1. rhombohedral Ba₆SnNb₄O₁₈(101̄7) (space group R3̄m, #166), terminated by BaO over O and Ba, from the bulk band edges: r2SCAN meta-GGA ionization potential 5.26 eV
2. Ba4SrSn5O15 (space group P4/mmm), (102) surface, ending in SrO over SnO2, from the bulk band edges: HSE06 hybrid DFT ionization potential 5.84 eV
3. cubic ordered Cd₀.₂₅Zn₀.₇₅S(210) (space group P4̄3m, #215), terminated by half a plane of Zn over S, Zn (out of CdZn) and S, from the bulk band edges: r2SCAN meta-GGA ionization potential 6.04 eV
4. rhombohedral Li₂(BH₄)(NH₂) (space group R3̄, #148), (011̄2) surface, terminated by H (out of HN) over half a plane of H, H, N (out of HN) and LiH₄, from the bulk band edges: r2SCAN meta-GGA ionization potential 6.17 eV
5. monoclinic Zr₃O₃N₂(010) (space group Cm, #8), terminated by Zr₃O₃N₂ over Zr₃O₃N₂, from the bulk band edges: HSE06 hybrid DFT ionization potential 5.82 eV
6. tetragonal AgCuInGaTe₄(101) (space group I4̄, #82), terminated by Te over Ga, from the bulk band edges: HSE06 hybrid DFT ionization potential 5.35 eV
7. rhombohedral Ba₃CaPdO₆(112̄0) (space group R3̄c, #167), terminated by 2 Ba over 2 O, from the bulk band edges: HSE06 hybrid DFT ionization potential 4.17 eV
8. monoclinic Ca₂O(SO₄) (space group C2/m, #12), (001) surface, terminated by O over OS, from the bulk band edges: HSE06 hybrid DFT ionization potential 7.08 eV
9. AgCrF4 (space group P21/c), (10-1) surface, ending in F over F and AgCr, from the bulk band edges: r2SCAN+U ionization potential 6.47 eV
10. InGa3As4 (space group P-43m), (110) surface, ending in InGaAs2 over Ga2As2, from the bulk band edges: r2SCAN+rVV10 ionization potential 5.04 eV
11. tetragonal KNaGdNbO₅(100) (space group P4/nmm, #129), terminated by 2 O over KNaGdNbO, from the bulk band edges: HSE06 hybrid DFT ionization potential 4.70 eV
12. barite-type BaBeF₄(210), terminated by F over F and BaBeF, from the bulk band edges: r2SCAN meta-GGA ionization potential 9.48 eV
13. CsN3O4 (space group Pca21), (110) surface, ending in NO over O, half a plane of N4O2 and Cs, from the bulk band edges: HSE06 hybrid DFT ionization potential 8.32 eV
14. orthorhombic Ca₃AsN(001), terminated by 2 Ca over Ca, from the bulk band edges: r2SCAN meta-GGA ionization potential 1.93 eV
15. tetragonal SrMoO₄(001), terminated by 2 O over SrMo, from the bulk band edges: r2SCAN meta-GGA ionization potential 7.50 eV
16. 15R-ZnS(101̄4), terminated by Zn over Zn and S, from the bulk band edges: r2SCAN meta-GGA ionization potential 5.81 eV [measured: ZnS (phase not stated): ionisation energy 7.5 eV (photothreshold)]
17. cubic Sr₂FeNbO₆(111) (space group Fm3̄m, #225), terminated by half a plane of Fe over SrO₃, from the bulk band edges: r2SCAN+U ionization potential 4.54 eV
18. monoclinic Cu₂CdGeSe₃S(110) (space group Cm, #8), terminated by half a plane of Cd over Se, from the bulk band edges: HSE06 hybrid DFT ionization potential 5.32 eV
19. Bi3O2S3 (space group I4/mmm), (116) surface, ending in Bi2S over Bi, from the bulk band edges: r2SCAN+rVV10 ionization potential 4.56 eV
20. monoclinic C₈H₄O₄Sn(201̄) (space group C2, #5), terminated by H (out of HC) over HO (out of HCO), C, C (out of HCO), C (out of HC) and C, from the bulk band edges: r2SCAN+rVV10 ionization potential 6.26 eV
21. rhombohedral Tl₆TeO₆(011̄2) (space group R3̄, #148), terminated by TlO over Tl, from the bulk band edges: HSE06 hybrid DFT ionization potential 5.09 eV
22. trigonal SrAg₂Te₂(0001) (space group P3̄m1, #164), terminated by Ag over Te, from the bulk band edges: r2SCAN+rVV10 ionization potential 4.97 eV
23. Cu2ZnSiTeSe3 (space group Cm), (11-1) surface, ending in half a plane of Zn over Se, from the bulk band edges: r2SCAN meta-GGA ionization potential 5.00 eV
24. triclinic Mg₄VN₄(010) (space group P1̄, #2), terminated by Mg over Mg and 2 N, from the bulk band edges: r2SCAN meta-GGA ionization potential 3.96 eV